Calculated properties

Formula, Space group, Case, Theory, Volume [A^3/atom]
Sr2ZrTiO6, "P4/mmm, no. 123", -, DFT-PBEsol, 13
WMo, Cmmm, -, DFT-PBE, 16
Zn2SSe, "P-4m2, no. 115", -, DFT-PBE, 22
Al2AsSb, "P3m1, no. 156", -3% isotropic strain within the (0001) plane, DFT-r2SCAN, 25